LaRu4Sb12 [Im-3]
functional: DFT (r2SCAN)
⟨V_Bader⟩(La): 23.7 Å³
⟨V_Bader⟩(Ru): 19.4 Å³
⟨V_Bader⟩(Sb): 25.5 Å³

Li6BrCl5 [C2/m]
functional: DFT (r2SCAN)
average Bader charge of Li: 0.91 e
average Bader charge of Br: -0.89 e
average Bader charge of Cl: -0.92 e

Ba2InTaO6 [Fm-3m]
functional: DFT (r2SCAN)
average electron effective mass: 2.60 mₑ

Au2Mg [Cmcm]
functional: DFT (r2SCAN)
real part of the relative permittivity at 633 nm: -18
ε″(633 nm): 12

Ge2LaMnPd [I-4m2]
functional: DFT (r2SCAN)
nearest-neighbour Ge–Ge distance: 2.54 Å
Mn–Ge nearest-neighbor distance: 2.56 Å
Pd–Ge nearest-neighbor distance: 2.56 Å
La–Ge nearest-neighbor distance: 3.28 Å

Li4Mo5O17 [P-1]
functional: DFT (r2SCAN)
density of states effective mass for electrons: 14 mₑ
effective density of states in the conduction band at 300 K: 1.3e+21 cm⁻³
splitting between the lowest and second-lowest conduction bands: 0.06 eV
effective mass of a hole (m*h): 25 mₑ
effective hole mass for density of states calculations: 12 mₑ
effective DOS Nv (T = 300 K): 1e+21 cm⁻³

AlCa2Rh4Si3 [P-4m2]
functional: DFT (r2SCAN)
DOS at the Fermi level: 0.42 per eV per atom

BiO6PdSr2 [P2_1/c]
functional: DFT (r2SCAN)
luminous transmittance of a 10 nm thick film: 50 %
spectral extent of optical hyperbolicity: 0.00 eV
avg. Im ε_inter for λ from 800 to 2500 nm: 4.8

MoO2(HPO4)·H2O [P2_1/m]
functional: r2SCAN+rVV10
⟨V_Bader⟩(Mo): 9.0 Å³
⟨V_Bader⟩(H): 1.7 Å³
⟨V_Bader⟩(P): 2.8 Å³
⟨V_Bader⟩(O): 16.5 Å³

Cs2Zn2Si8O19 [C2]
functional: r2SCAN with spin–orbit coupling
valence-band spin splitting: 5 meV
magnitude of the conduction-band spin splitting: 0.00 meV

F9Mn2Rb3Sn [P-3m1]
functional: r2SCAN+U
Vzz at the Mn nucleus: 0.30 ×10²¹ V/m²
Mn-site field-gradient asymmetry parameter: 0.00
Mn NQCC (absolute value): 2.36 MHz
highest nuclear quadrupole resonance frequency of manganese: 0.707 MHz
Vzz at the Sn nucleus: -1.35 ×10²¹ V/m²
Sn-site field-gradient asymmetry parameter: 0.00

CrPd4Au [C2/m]
functional: DFT (r2SCAN)
V/N: 15.3 A^3/atom

Au7In2Sb2Zn [I4/mmm]
functional: DFT (r2SCAN)
calculated band gap including spin-orbit coupling: 0.00 eV

O4SeZn [Cmcm]
functional: DFT (r2SCAN)
density of states effective mass for electrons: 0.39 mₑ
effective density of states in the conduction band at 300 K: 6.2e+18 cm⁻³
splitting between the lowest and second-lowest conduction bands: 1.87 eV
effective mass of a hole (m*h): 2.1 mₑ
effective hole mass for density of states calculations: 3.1 mₑ
effective DOS Nv (T = 300 K): 1.4e+20 cm⁻³

AgCaF6 [P-1]
functional: DFT (r2SCAN)
modulus of elasticity in shear: 19.8 GPa
Young's modulus (Y): 51.6 GPa
Poisson's ratio: 0.30
mass per unit volume: 3.93 g/cc
bulk modulus: 41.3 GPa
A^U: 5.9

MoPtV2 [P4/mmm]
functional: DFT (r2SCAN)
V 3d projected DOS at the Fermi level (states/eV per V atom): 1.23
Mo 4d projected DOS at the Fermi level (states/eV per Mo atom): 0.25
Pt 5d projected DOS at the Fermi level (states/eV per Pt atom): 0.42

AtBiO6Ra [P312]
functional: DFT (r2SCAN)
V/N: 18.7 A^3/atom

O25Ta4Y10 [Pm]
functional: r2SCAN shifted to the HSE06 gap
E_onset (direct absorption, α = 1/μm): 5.20 eV
calculated absorption threshold measured from the band-gap energy: 0.27 eV
E_onset (direct absorption, α = 10/μm): 5.73 eV
absorption coefficient at 589 nm from direct transitions: 0.00 per μm
ideal solar conversion efficiency of a 0.5 micron thick PV cell without phonon-assisted absorption: 0.0 %

Rb2Na3InBr6 [C2/m]
functional: r2SCAN+rVV10
me* along c: 0.56 mₑ
electron effective mass along [010]: 0.91 mₑ

ILaPo [Pmmn]
functional: r2SCAN+rVV10
average Bader charge of La: 1.75 e
average Bader charge of Po: -1.09 e
average Bader charge of I: -0.66 e

Zr5Au4In [P4/mmm]
functional: DFT (r2SCAN)
formation enthalpy: -0.51 eV/atom

Cl6Fe2Li [C2]
functional: r2SCAN+U+rVV10
density of states effective mass for electrons: 14 mₑ
effective density of states in the conduction band at 300 K: 1.2e+21 cm⁻³
separation between the lowest conduction band and the next one of the same spin: 0.02 eV
effective mass of a hole (m*h): 34 mₑ
effective hole mass for density of states calculations: 16 mₑ
effective DOS Nv (T = 300 K): 1.6e+21 cm⁻³

Au6Ca2Y [C2/m]
functional: DFT (r2SCAN)
electron occupation of the 4d subshell per yttrium atom: 2.3
centre of gravity of the occupied Y 4d states with respect to the Fermi energy: -3.07 eV
electron occupation of the 5d subshell per gold atom: 9.8
centre of gravity of the occupied Au 5d states with respect to the Fermi energy: -4.60 eV

AlGe2ScZn [P3m1]
functional: DFT (r2SCAN)
⟨V_Bader⟩(Sc): 11.9 Å³
⟨V_Bader⟩(Zn): 15.6 Å³
⟨V_Bader⟩(Al): 8.5 Å³
⟨V_Bader⟩(Ge): 29.2 Å³